Task: estimate the rev-vdW-DF2 result for the band of the antisymmetric C-H stretch of CH3 bonded to N (the 2nd highest in wavenumber of 3 such; 8 modes per cell) at the reacting site after the step Hf(NMe2)4 → Hf(NMe2)3* + NMe2* on bare iridium (111) substrate (1.0 nm² surface cell) (remark: such values missed their lab check in r2SCAN+rVV10; the product may have lower forms).
Answer: intensity-weighted mean harmonic frequency 2929 1/cm

Task: estimate the HSE06 hybrid DFT result for Ga on Al's site next to Li on Al's site in wurtzite AlN [P63mc] (charge +1, spin 3/2, about Cs symmetry, nucleus: Al with 4 N at 1.87 to 1.89 Å, 3.81 Å from the atom with the most spin, mean of 2 alike) (remark: the isotropic part lacks core polarization).
Answer: smallest-magnitude principal component of A(²⁷Al) -8.03 MHz, intermediate-magnitude principal component of A(²⁷Al) -9.17 MHz and largest-magnitude principal value of the ²⁷Al hyperfine tensor -9.31 MHz

Q: What does PBEsol ΔSCF on r2SCAN+rVV10 geometries give for an N atom (bonded to H and 2 Si; donating an H bond to O) of intact adsorbed SiMe3(NHSiMe3) on bare monoclinic HfO2(001) (coverage 0.95 per nm²) (remark: not checked against measurements; the surface is metastable, as it has a lower form; at best metastable, as a reacted form is lower; a bond of the surface opens)?
A: The N 1s core-level shift relative to N bonded to H and 2 Si in gas-phase SiMe3(NHSiMe3) is -0.28 eV.

Task: estimate the ωB97M-V/C-PCM//B3LYP-D4 result for the aqueous cleavage of the Nb-O bond of NbO(OH)2-ONbO(OH)2 (a cluster model of Nb2O5) by H2O2 (keeping its O-O bond) (3 further explicit waters, etchant at 1 mol/L, a path on which the metal first binds the new group) (remark: this method missed its lab check; another path, with a much lower barrier, may be taken instead; rough, as its top isn't a saddle; the metal has fewer neighbors than in many solids, so may react far more easily than its film; the metal may hold too few waters; ωB97M-V's barriers on metals are below measured ones; forms with a further bridge, which can be much lower, were left out).
Answer: overall free-energy barrier ΔG‡ (25 °C, largest climb from the reactants or any earlier minimum) 44.8 kJ/mol and log10 of the per-bond transition state theory rate in s⁻¹ at 25 °C in 1 M etchant 4.9

Q: What does rev-vdW-DF2 give for adsorbed Al(CH3)3Cl on Al-terminated Al3Ta(110) carrying 8.6 pre-adsorbed C per nm² (supercell area of 1.4 nm²) (remark: the surface itself rearranges; the layer rearranges into a lower form than its reference; the layer has a lower arrangement that the search missed; may include a further rebuilding of the surface)?
A: The minimum bond length from adsorbed-species carbon to surface aluminum is 2.07 Å, the minimum bond length from adsorbed-species chlorine to surface aluminum is 2.36 Å, the longest aluminum-carbon bond length in the adsorbate is 2.24 Å and the Al-Cl bond length of the adsorbed species is 2.35 Å.

Task: estimate the PBEsol on HSE06 geometries result for a S atom occupying an O lattice site paired with a Si vacancy in low quartz (silica) (charge -1, spin 1/2, about C1 symmetry, nucleus: S with 1 O at 1.63 Å and 1 Si at 2.26 Å, part of the defect and with the most spin) (remark: this charge is never the stable one).
Answer: ³³S quadrupolar coupling constant CQ -43.4 MHz and net unpaired spin inside the atomic Voronoi polyhedron 0.537 electrons

Task: estimate the ωB97M-V/SMD//B3LYP-D4 result for the first transition state in the aqueous cleavage of the Si-C bond of SiF3-CH=CH2 (a cluster model of a low-k film, as made or after a plasma) by water (3 further explicit waters, in pure water, associative path; at this point: Si-O forms).
Answer: Si-C Wiberg bond order (bond to the leaving group) 0.81, IAO-derived charge of the silicon center 1.95 e, IAO partial charge of the leaving carbon atom -0.63 e and Si-O WBO (bond being formed) 0.21

Task: estimate the r2SCAN on HSE06 geometries result for Cu on Si's site in 3C-SiC [F-43m] (3C polytype, charge +1, spin 1, about C3v symmetry, nucleus: Cu with 4 C at 2.00 to 2.03 Å, part of the defect and with the most spin) (remark: transition-metal guests' couplings missed their lab check; much of the isotropic part may be the PAW potential's error; the orbital term is left out, and may be large).
Answer: ⁶³Cu isotropic hyperfine constant -128 MHz

Q: What does HSE06 hybrid DFT give for an Al atom occupying a Zr lattice site paired with a Ti atom occupying a Hf lattice site in ordered Hf0.5Zr0.5O2 [Pc, no. 7] (polar orthorhombic phase, Hf and Zr in alternate (001) planes, charge 0, spin 1/2, about C1 symmetry, nucleus: Ti with 7 O at 1.89 to 2.60 Å, part of the defect, 3.21 Å from the atom with the most spin) (remark: transition-metal guests' couplings missed their lab check; a lower, rearranged state exists)?
A: The principal titanium-47 hyperfine parameter closest to zero is -0.03 MHz, the intermediate-magnitude principal value of the ⁴⁷Ti hyperfine tensor is 0.40 MHz, the ⁴⁷Ti principal hyperfine coupling constant (largest in magnitude) is 0.41 MHz and the core correction A1c to the isotropic ⁴⁷Ti HFCC is -0.21 MHz.

Task: estimate the HSE06 on r2SCAN geometries result for an In atom (bonded to 5 O; to 6 O without the defect; 2.62 Å from the defect) at an O vacancy (charge 0; the missing O was bonded to 1 In and 2 Ga; nearest metals Ga at 1.7 Å, Ga at 1.8 Å, In at 2.6 Å, In at 3.2 Å and Zn at 3.5 Å) in amorphous In-Ga-Zn oxide (In:Ga:Zn = 2:3:1) (remark: such values missed their lab check, which had only other elements; a learned potential made the glass).
Answer: ¹¹⁵In nuclear quadrupole coupling constant (C_Q) 360 MHz

Q: What does HISS give for a regular Si atom (as a self-trapping site) near the interface of HfO2/SiO2 on Si0.75Ge0.25(001) strained to Si (2.4 Å into the amorphous SiO2 from interface 1, the upper (001) face of Si0.75Ge0.25 against SiO2, at a site bonded to 4 O, Fermi level at the VBM of Si0.75Ge0.25) (remark: one site in one model; not checked against measurements)?
A: The E_f(q = 0) relative to the neutral as-built site is 0.00 eV.

Task: estimate the LC-ωPBE-D3(BJ)/SMD//B3LYP-D4 result for the aqueous cleavage of the Si-O bond of Si(OH)3-OSi(OSiH3)3 (a cluster model of SiO2) by H3PO4 (3 further explicit waters, etchant at 1 mol/L, associative path) (remark: this method missed its lab check).
Answer: reactant-complex free energy at 25 °C, referenced to the free reactants 16.9 kJ/mol, free energy of the Si–O bond-forming transition state TS1 relative to the isolated reactants at 25 °C 51.9 kJ/mol, relative Gibbs energy of intermediate 1 (adduct, 25 °C, separated reactants = 0) 49.1 kJ/mol, TS2 free energy referenced to the free reactants (H-transfer step, T = 25 °C) 59.2 kJ/mol, Gibbs energy ΔG of the 2nd intermediate (addition complex) relative to the infinitely separated reactants at 25 °C 60.4 kJ/mol and Gibbs free energy change from the isolated reactants to transition state 3 (silicon–oxygen bond scission) at 25 °C 69.0 kJ/mol

Q: What does LAK on r2SCAN geometries give for an O atom (bonded to 1 In and 3 Zn at 1.91 to 2.21 Å) in non-crystalline In-Zn oxide of metal composition In:Zn = 1:1 (melt-quench model no. 5, without defects) (remark: such values missed their lab check; a learned potential made the glass)?
A: The ¹⁷O quadrupolar coupling constant C_Q is 1.95 MHz.

Task: estimate the DD-PBE0 on r2SCAN geometries result for an Zn atom inserted into amorphous Na2Si2O5 (net charge +2, mean of the cells) (remark: not checked against measurements; a learned potential made the glass; a lower path may be missing).
Answer: ΔE‡ for 10 Å migration from the lowest-energy site 1.91 eV

Task: estimate the ωB97X-D3(BJ) result for gaseous Hf(SiHClI)I3.
Answer: dipole moment 1.95 D

Q: What does r2SCAN meta-GGA give for Y at the Σ17 (530)[001] symmetric tilt grain boundary in bcc Mo (substituting on the most open Mo site, one solute atom per 0.87 nm²) (remark: this method missed its lab check)?
A: The impurity segregation energy with respect to the substitutional position in bulk Mo (negative = attractive) is -1.41 eV.